{"formula": "MgNH", "sg": "P4/nmm", "xc": "PBEsol's harmonic phonons", "zero-point renormalization of the band gap at fixed lattice [meV]": -371, "band gap renormalization at room temperature (fixed lattice) [meV]": -500}